DFT results

We ran SevenNet-l3i5 (machine-learned potential) on Ti4C2PS (P-6m2, no. 187) and found that its lowest optical phonon at the zone centre (negative if imaginary) is 123.1 cm⁻¹. We ran PET-OMat-S+D3(BJ) (machine-learned potential) on Be2Cd6Se5Te3 (P3m1, no. 156) (remark: without LO-TO splitting) and found that its highest zone-center phonon frequency is 524 cm⁻¹. When Ge3Si4 (R3m, no. 160) is calculated with r2SCAN, the lattice constant a is 3.914 Å, the lattice constant c is 67.05 Å, the density is 3.698 g/cm³ and the mean distance to the nearest neighbour is 2.380 Å. We ran r2SCAN on MoW4Ta2 (R-3m, no. 166) (remark: without LO-TO splitting) and found that its highest zone-center phonon frequency is 240 cm⁻¹. We ran PBEsol on Al2GaBN4 (R3m, no. 160) and found that its lowest optical phonon at the zone centre (negative if imaginary) is 121.3 cm⁻¹. When Sn2Rh (Fm-3m, no. 225) (-2% (001) biaxial strain) is calculated with PBEsol, the density of states within about 0.2 eV of the Fermi level is 0.372 states/eV per atom, the mean Fermi velocity is 8.377 10⁵ m/s, the energy relative to the unstrained cell is 7.868 meV/atom and the mean in-plane stress, positive in tension is -3.116 GPa. When K4Se3S (P3m1, no. 156) is calculated with PBEsol, the formation energy is -0.9 eV per atom. We ran rev-vdW-DF2 on PdLi2O2 (Immm, no. 71) and found that its theoretical smallest direct gap is 1.772 eV.